Simulation summary

Q: What does DFT (PBE) give for a freestanding sheet of BrC4I3Y4?
A: The energy of mixing from YCBr and YCI as such sheets is 1.182 meV/atom.